First-principles data

Formula & Symmetry & Case & Theory & Highest long-lived on-site d-electron moment in the paramagnetic (PM) phase [μ_B] & Maximum instantaneous local moment of a d shell [μ_B] & Mass enhancement m*/m \\
\hline
MoTiAl$_2$ & P4/mmm, tetragonal & - & PBEsol+DMFT & 0.148 & 1.719 & 1.137 \\
kotulskite (palladium monotelluride) & P6$_3$/mmc, hexagonal & -0.5% biaxial strain in the (0001) plane & PBEsol+DMFT & 0.027 & 0.748 & 1.031 \\
RuWO$_5$ & Amm2, orthorhombic & - & PBEsol+DMFT & 0.181 & 1.544 & 1.190 \\
NbCo$_2$ & Immm, orthorhombic & - & PBEsol+DMFT & 0.440 & 1.730 & 1.712 \\